- In-Ga-Zn oxide (amorphous, 3:1:2 metal atomic ratio), O atom (bonded to 2 In and 1 Zn at 1.90 to 2.06 Å), quenched sample no. 3, free of defects: LAK on r²SCAN geometries (remark: such values missed their lab check; a learned potential made the glass) quadrupole coupling C_Q of ¹⁷O 5.35 MHz
- the reaction HI* → H* + I* on Si-terminated PtSi(011) (axes b < a < c): RPBE//rev-vdW-DF2 (remark: the saddle is mainly another motion than the bond's breaking; the reactant is unbound in this method, so this means little) activation barrier from the adsorbed reactant 0.07 eV